Simulation summary

Formula & System & Functional & Remark & Result \\
\hline
F/a-Al2O3 at 7.2 F atoms nm⁻² & C atom (bonded to H, 2 C and Co; one of 5 alike) of intact adsorbed CoCp(CO)2, adsorbed at a surface density of 0.90 × 10¹⁴ per cm² & r2SCAN ΔSCF on r2SCAN+rVV10 geometries & not checked against measurements; one small patch, and a learned potential made the glass; the surface is metastable, as it has a lower form; a bond of the surface opens & core-level C 1s binding-energy shift (relative to C bonded to H, 2 C and Co in gaseous CoCp(CO)2) 0.22 eV; initial-state part of the C 1s shift (relative to C bonded to H, 2 C and Co in gaseous CoCp(CO)2) 0.94 eV \\
amorphous SiO2 with surface densities of 2.1 OSi(CH3)3 and 2.1 OH per nm² & C atom (in C6H10; bonded to 2 C, and to C of the surface) of reacted 3-hexyne (turned into C7H13 (with CH3 from the slab, on Si)), adsorbed at a surface density of 0.69 × 10¹⁴ per cm² & PBEsol ΔSCF on r2SCAN+rVV10 geometries & not checked against measurements; one small patch, and a learned potential made the glass; the surface is metastable, as it has a lower form; other products may be lower & core-level C 1s binding-energy shift (relative to C bonded to 2 C in gaseous hexyne) -0.63 eV \\